DFT-PBEsol gives an aluminum-for-silicon substitution (next to 2 Si, 3 Ti and 4 Zr) in zirconium titanium silicide (ZrTiSi2) (space group Pmc21, No. 26) (1 in 16) an a-axis length of 3.707 Å, a unit-cell parameter b of 5.152 Å, a c lattice constant of 6.755 Å, a mean distance between the dopant and its 9 nearest neighbours of 2.676 Å and a relative change in volume per atom of 0.761 %.
DFT-PBE gives N substituting for O (site 1 of 2) in TiSiO4 (space group C2) (under +0.5% of biaxial strain in the (110) plane ({100} on the underlying cubic axes), 4.17% N) a M_tot per cell of 1 μ_B and a largest atomic spin magnetic moment of 0.528 μ_B.
MACE-MPA-0 (machine-learned potential) gives rock-salt SSn (space group Fm-3m, No. 225) a highest Gamma-point phonon wavenumber of the calculated cell of 94.60 cm-1.
DFT (r2SCAN) gives hexagonal NTa2 (space group P-31m, No. 162) a D(E) averaged from about 0.4 eV below to about 0.4 eV above EF of 0.340 states/eV per atom.
DFT-PBEsol predicts that Cu2LiNaSe4Ti (space group P-42m, No. 111) (remark: doubtful: the cell and its end members may not have kept one structure) has an energy relative to the composition-weighted average of NaCu3TiSe4 and NaLi3TiSe4 in their P-43m forms of -15.32 meV per atom.
DFT-PBEsol gives the GeMoSi5W2 (010) surface (space group Cm, No. 8) (4.6 Å film) a surface energy σ of 2.32 J/m².
DFT-PBE predicts that rutile-type O2Ru (remark: doubtful: it includes the strain energy of another functional's geometry) has a ΔHf of -1.02 eV atom⁻¹. In experiments on O2Ru (P42/mnm), the formation enthalpy is -72.8 kcal/mol (298 K).
PBE+D3 gives Al5As2GaPSb3 (space group Pm, No. 6) a theoretical bandgap of 0.53 eV.
DFT-PBEsol predicts that the (11-20) face of Cu-Al compound Cu4Al3 (space group R-3m, No. 166) (5.4 Å film) has a theoretical bandgap of 0.00 eV. In the lab, bulk Cu4Al3 (monoclinic) shows a band gap of 0 eV (metallic, no gap).
LAK predicts that the (11-20) surface of Cs2PtC2 (space group P-3m1) (5.8 Å film) (remark: doubtful: it includes the strain energy of another functional's geometry) has a surface energy σ of 0.23 J/m².
HSE03 gives the (110) surface of zinc-blende InSb (space group F-43m) (14.1 Å film) a VBM depth below vacuum of 4.79 eV. As measured, it has an ionisation energy of 4.77 eV (single crystal, (110) face, 300 K, p-type, 5e14 cm-3, photoelectric emission).
DFT (r2SCAN) gives rubidium gold chloride (RbAuCl3) (space group C2/m, No. 12) an average volume per atom of 29.7 Å³/atom.
revPBE gives the CGeSi2 (11-20) surface (space group R3m, No. 160) (3.5 Å film) a VBM depth below vacuum of 4.95 eV.
DFT (LDA) predicts that the Cd2SeTe (11-20) surface (space group P3m1, No. 156) (8.8 Å film) has an avg. NN distance rNN of 2.611 Å, a vertical distance between the film's topmost and bottommost nuclei of 7.392 Å and a shortest interatomic distance of 2.542 Å.
DFT (r2SCAN) gives Ti substituting for Sc in half-Heusler ScPdSb (space group F-43m) (1 in 8) (remark: doubtful) a M_tot per cell of 0.333 μ_B and a largest atomic spin magnetic moment of 0.343 μ_B.
DFT (LDA) predicts that neutral germanium on the silicon site (site 1 of 2) in Ge8Si7Sn (space group I-4m2, No. 119) (32-atom cell, from the pure elements) has a formation enthalpy of -0.02 eV.